Simulation summary

## Co3Cu2NiAl6 [Pm]
PBEsol results
remark: doubtful
D(E) averaged from about 0.4 eV below to about 0.4 eV above EF: 0.486 states/eV per atom

## TaIrNiZn [I-4m2]
HSE06 results
D(E) averaged from about 0.4 eV below to about 0.4 eV above EF: 0.161 states/eV per atom

## T′-lanthanum copper oxide, scandium on the copper site (ScCu), 1 in 5
r2SCAN results
D(E) averaged from about 0.4 eV below to about 0.4 eV above EF: 0.091 states/eV per atom

## Si7C3Ge4 [P1, no. 1]
r2SCAN results
D(E) averaged from about 0.4 eV below to about 0.4 eV above EF: 0.070 states/eV per atom

## Ga6N5Sb [Pm, no. 6], neutral gallium-site vacancy (VGa) (site 3 of 6), 24-atom cell
SOGGA results
D(E) averaged from about 0.4 eV below to about 0.4 eV above EF: 0.115 states/eV per atom

## HfTi3Ge2Si6 [C2, no. 5], neutral silicon-site vacancy (VSi) (next to 4 Ge, 1 Hf, 5 Si and 4 Ti), 36-atom cell
HSEsol results
D(E) averaged from about 0.4 eV below to about 0.4 eV above EF: 0.324 states/eV per atom

## Co2AlGe [Fm-3m, no. 225], neutral antisite germanium on the aluminum sublattice (GeAl), 32-atom cell
PBEsol results
D(E) averaged from about 0.4 eV below to about 0.4 eV above EF: 0.498 states/eV per atom
spin polarization ratio near the Fermi energy: 9.02 %
M_tot per cell: 10.17 μ_B
largest single-site spin moment (m_max): 0.676 μ_B

## Au5Sb3 [Pmm2]
r2SCAN results
remark: doubtful
D(E) averaged from about 0.4 eV below to about 0.4 eV above EF: 0.318 states/eV per atom

## SrY3Zn4 [P4/mmm, no. 123], neutral antisite zinc on the strontium sublattice (ZnSr), 32-atom cell
PBEsol results
D(E) averaged from about 0.4 eV below to about 0.4 eV above EF: 0.804 states/eV per atom

## Ti4NbAl5 [Cm, no. 8], lead on the aluminum site (PbAl) (next to 6 Al, 2 Nb and 4 Ti), 1 in 15
r2SCAN results
D(E) averaged from about 0.4 eV below to about 0.4 eV above EF: 0.686 states/eV per atom

## Ca2Ru2O7 [I41/amd, no. 141], lead on the ruthenium site (PbRu), 1 in 8
r2SCAN results
D(E) averaged from about 0.4 eV below to about 0.4 eV above EF: 0.661 states/eV per atom

## Zr3CuAl3Si2 [P31m, no. 157], neutral antisite silicon on the aluminum sublattice (SiAl), 54-atom cell
HSE06 results
D(E) averaged from about 0.4 eV below to about 0.4 eV above EF: 0.298 states/eV per atom

## Mg2WPd9 [P4/mmm, no. 123], aluminum on the magnesium site (AlMg), 1 in 8
GAM results
D(E) averaged from about 0.4 eV below to about 0.4 eV above EF: 0.618 states/eV per atom

## Co2AlSi2 [P-3m1, no. 164], copper on the aluminum site (CuAl), 1 in 6
r2SCAN results
D(E) averaged from about 0.4 eV below to about 0.4 eV above EF: 0.366 states/eV per atom

## LaPd2Al4Si [P4/nmm]
LAK results
D(E) averaged from about 0.4 eV below to about 0.4 eV above EF: 0.324 states/eV per atom

## Zr4Ti3N7 [P-1, no. 2]
HISS results
D(E) averaged from about 0.4 eV below to about 0.4 eV above EF: 0.304 states/eV per atom